First-principles data

Calculations on the (110) surface of NiCu4 in I4/m (11.9 Å film) with r²SCAN yield a specific surface energy of 1.98 J m-2.